DFT results

1. amorphous In-Ga-Zn-O (In:Ga:Zn = 1:3:6), hydroxyl's O at interstitial H (charge +1): HSE06 ΔSCF on r2SCAN geometries (remark: a learned potential made the glass; some sites aren't minima in HSE06; some sites include a lasting rearrangement of the glass) 1σ of the O 1s CLS (N = 31 sites) 0.47 eV
2. amorphous In-Ga-Zn oxide (In:Ga:Zn = 4:1:1), hydroxyl's O at interstitial H (charge -1; with two electrons trapped on metals): HSE06 ΔSCF on r2SCAN geometries (remark: a learned potential made the glass; some sites may ionize in a larger cell; some sites aren't minima in HSE06; most sites include a lasting rearrangement of the glass; most sites are probably less stable than at charge +1) 1σ of the O 1s CLS (N = 30 sites) 0.56 eV
3. a-Ga-Zn-O (cation ratio Ga:Zn = 5:1), hydroxyl's O at interstitial H (charge +1): LAK ΔSCF on r2SCAN geometries (remark: a learned potential made the glass; some sites include a lasting rearrangement of the glass) 1σ of the O 1s CLS (N = 33 sites) 0.43 eV